First-principles data

formula  space group  system  method  remark  isotropic component of the germanium-73 hyperfine tensor [MHz]  ⁷³Ge anisotropic hf coupling A_aniso (A∥ = A_iso + 2A_aniso) [MHz]
zinc-blende SiGe  F-43m  vacancy of Ge, an ordered alloy, charge -2, spin 1, about D2d symmetry, nucleus: Ge with 4 Si at 2.40 to 2.42 Å, 6.37 Å from the atom with the most spin, mean of 4 alike  r²SCAN on HSE06 geometries  a lower, rearranged state exists; the state is in doubt; the isotropic part lacks core polarization  -2.35  -0.46
argutite (germanium dioxide)  -  F(O)-V(Ge) complex, charge -2, spin 1/2, about Cs symmetry, nucleus: Ge with 6 O at 1.75 to 1.98 Å, 4.32 Å from the atom with the most spin  PBEsol on HSE06 geometries  the isotropic part lacks core polarization  2.11  0.00